Calculated properties

Crystal & Space group & System & Theory & Remark & Result \\
\hline
orthorhombic Pd1 Ti5 & Cmmm & - & r²SCAN & - & volume 16.5 Å³ per atom \\
monoclinic Cl2 Hf1 I4 K2 & C2/m & [001] axis strained uniaxially by -2.4% & HSE & - & theoretical band gap 2.98 eV \\
orthorhombic Cr1 O4 W1 & Immm & - & GGA-PBEsol & doubtful: the cell's symmetry or starting geometry may have kept it from a lower structure & volume 10.3 Å³ per atom \\
rhombohedral Al1 In1 Mg1 O4 & R3m & - & vdW-DF-C09 & doubtful: it includes the strain energy of another functional's geometry & formation energy -2.71 eV per atom \\